DFT results

compound  case  method  remark  result
α-quartz SiO2(0001) with a geminal silanol density of 9.7 nm⁻²  Al atom (bonded to 3 C, and to O of the surface) of intact adsorbed AlEt3, coverage 0.70 per nm²  r²SCAN+rVV10  -  shortest Al–C bond length 1.98 Å; max. Al-C bond distance 2.00 Å; bond length between adsorbate Al and surface O 1.98 Å; height relative to the topmost heavy atom of the surface before adsorption 2.0 Å
hydroxylated α-Al2O3(0001), with 15.3 bridging OH per nm²  Al atom (in C2H6AlO3; bonded to 2 C and O, and to 2 O of the surface) of the adsorbed product of the step O-AlMe2* + O3 → O-AlMe(CH2-OOOH)* (earlier: AlMe3 monomer binds at O-H and loses Me as CH4), coverage 0.73 per nm²  r²SCAN+rVV10  the product may have lower forms  shortest Al–C bond length 1.99 Å; max. Al-C bond distance 2.04 Å; interatomic distance between bonded Al and O atoms 2.13 Å; min. Al-O bond length (to surface) 1.79 Å; d_max(Al–O) to the surface 2.06 Å; height relative to the topmost heavy atom of the surface before adsorption 1.5 Å